TiV₂WN₄ (Pmm2, no. 25), (001)-plane biaxial strain: -1.6%
functional: PBE
DOS near EF (about ±0.2 eV): 0.164 states/eV per atom
energy difference ΔE with respect to the unstrained lattice: 12.32 meV/atom
half-trace of the in-plane stress tensor (compression negative): -13.22 GPa

La₂YLuO₆ (P3m1, no. 156), -3% biaxial strain parallel to (0001), zero out-of-plane strain
functional: PBEsol
CBM effective mass: 1.37 m_0

CoPd₂Ni (P4/mmm, no. 123), (110)-plane biaxial strain: -1.5%
functional: MACE-MPA-0 (machine-learned potential)
volume: 13.2 A^3/atom

Mn3PdSb12 (P-1)
functional: PBE
a-axis lattice constant: 8.131 Å
cell parameter along the b axis: 8.133 Å
c-axis lattice parameter: 8.135 Å

Al₂InGaS₆ (R3, no. 146)
functional: SevenNet-0+D3(BJ) (machine-learned potential)
lowest optical-branch frequency at the BZ center (negative for an imaginary mode): 71.73 cm^-1

Mg₃Al₂N₄ (C2/c, no. 15)
functional: PET-OMat-S (machine-learned potential)
volume: 11.1 A^3/atom

MoS₂ (molybdenum(IV) sulfide), two-dimensional (2D) nanosheet, using the MoSe₂ cell parameters
functional: PET-OMat-S (machine-learned potential)
lowest optical-branch frequency at the BZ center (negative for an imaginary mode): 260.9 cm^-1

Sn₄PbGe₃ (Pm, no. 6)
functional: MACE-MPA-0 (machine-learned potential)
modulus of rigidity (Hill average): 12.26 GPa
VRH-averaged elastic modulus E: 32.99 GPa

CdZnSSe (P3m1)
functional: WC
volume: 23.4 A^3/atom

SiGe (P3m1)
functional: PBEsol
a-axis lattice constant: 3.933 Å
c-axis lattice parameter: 19.21 Å
volumetric mass density: 3.898 g/cm³
⟨dNN⟩: 2.387 Å
shortest Si nearest-neighbour distance: 2.345 Å
d_max from Si to its first coordination shell: 2.410 Å

FeCoAl₂ (Fm-3m, no. 225)
functional: EAM (force field)
modulus of rigidity (Hill average): 39.43 GPa
VRH-averaged elastic modulus E: 106.8 GPa
single-crystal elastic constant C11: 144.0 GPa
single-crystal elastic constant C12: 111.4 GPa
single-crystal elastic constant C44: 70.17 GPa
Poisson's ratio (Hill): 0.354

GeSSe (P3m1, no. 156)
functional: LDA
ΔHf: -0.23 eV atom⁻¹